We ran PET-MAD-S 1.6 (machine-learned potential) on tetragonal Ag2ZnGeTe4 (No. 121) and found that its volume is 30.7 Å³/atom.

When tetragonal PtPdSi4 (platinum palladium silicide) (No. 123) (at 15 GPa) is calculated with MACE-MPA-0 (machine-learned potential) (remark: doubtful: it relaxed to a cell whose proportions differ from the given one's by over 8%), the volume is 15.1 Å³/atom.